| Crystal | Symmetry | Case | Theory | Remark | Result | experiment |
|---|---|---|---|---|---|---|
| Li3Rh4As | R-3m | - | r2SCAN | - | line resistivity at 8 nm linewidth and 300 K (square cross-section, r2SCAN) 23.4 uOhm cm | - |
| AlRhO3 | C2/m | - | HSE06 | - | aa component of the lattice thermal conductivity tensor at 300 K (phonon Boltzmann equation, DFT-HSE06) 44.14 W/(m K); κ_lat along the b axis at 300 K from the phonon Boltzmann equation in HSE06 108.28 W/(m K); c-axis lattice thermal conductivity at 300 K from the Boltzmann transport equation with HSE06 49.35 W/(m K); κ-weighted median phonon MFP (HSE06, BTE, 300 K) 132.2 nm; average lattice thermal conductivity without isotope scattering at 300 K from the Boltzmann transport equation using HSE06 68.55 W/(m K); fractional four-phonon scattering rate Γ4/Γ_tot of heat-carrying phonons at 300 K from the HSE06 Boltzmann transport equation (BTE) 2.8 % | - |
| Cu4GeO4 | P42/nmc | - | r2SCAN+U | with a line 98% as strong at 605 cm⁻¹ | ν (strongest IR line) 753 cm^-1 | - |
| ordered Ga0.2Al0.8Sb | R3m | - | r2SCAN+rVV10 | - | ρ 4.50 g/cm^3; E_compound − E_competing phases 1 meV atom⁻¹; atomization energy per atom 3.43 eV per atom | - |
| BiAlCl6 | R3 | - | Meep, on r2SCAN with the gap of HSE06 | - | wire-grid polarizer extinction ratio at 193 nm 29.1 dB; wire-grid transmission for the passed polarisation at 193 nm 29 % | - |
| Ra2SiO4 | Pnma | - | a fit to the RPA's screening (on r2SCAN's bands) | - | inverse screening radius 1.39 Å⁻¹ | - |
| half-Heusler HfIrSb | F-43m | temperature: 900, bands: hse06, carriers: holes, doping: 19 | derived from AMSET without the carriers' screening of phonons (r2SCAN's bands fitted to HSE06's, with spin-orbit coupling), and from the phonons' Boltzmann equation (r2SCAN) | - | ZT_max (p-type, T = 900 K, κph scaled from 300 K) 0.39 | - |
| Ca2Zr7O16 | R-3 | - | r2SCAN | - | bulk modulus B 184 GPa | - |
| NiB4O7 | Ama2 | - | r2SCAN+U | - | formation enthalpy -2.4 eV per atom | - |
| ordered ZnGe0.5Si0.5N2 | P21 | - | r2SCAN | - | net magnetic moment μ 0.0 Bohr magnetons per atom | - |
| β-Ga2O3 | C2/m | - | r2SCAN+rVV10 | - | computed Eg (direct) 3.08 eV | smallest direct gap = 4.9 eV (β, ARPES) |
| Pb6ZrO8 | P21/c | - | Meep, on r2SCAN with the gap of HSE06 | - | wire-grid polarizer extinction ratio at 248 nm 53.5 dB; wire-grid transmission for the passed polarisation at 248 nm 42 % | - |